Simulation summary

According to DFT (PBEsol), SrLu₂O₄ [Fd3̄m, no. 227] has a low-frequency dielectric constant of 14.6.